Computed values

Calculations on a Si atom occupying a F lattice site in β-yttrium trifluoride (on the 4c site with 3 Y + 8 F neighbours at a mean 2.63 Å) with DFT-r2SCAN (remark: this charge state isn't settled) yield a closest silicon–yttrium distance, charge state -3 of 2.60 Å, a Si displacement from the ideal lattice site, charge state -3 of 1.16 Å, a closest silicon–yttrium distance, charge state -4 of 2.72 Å, a Si displacement from the ideal lattice site, charge state -4 of 1.33 Å, a closest silicon–yttrium distance, charge state -5 of 2.69 Å and a Si displacement from the ideal lattice site, charge state -5 of 1.28 Å.